DFT results

[PET-OMAD-S (machine-learned potential)] Ta3ZrW2 [P4/mmm], +2% uniaxial strain along [001] (remark: without LO-TO splitting): maximum zone-center phonon frequency (no LO-TO splitting) = 180 cm-1
[HSE06] Cr3Si-type Mo3Si (remark: without LO-TO splitting): maximum zone-center phonon frequency (no LO-TO splitting) = 347 cm-1